{"formula": "MgCd3O4", "sg": "Cmmm", "case": "Cmmm order", "xc": "r2SCAN+D4", "average volume per atom [Å³ per atom]": 12}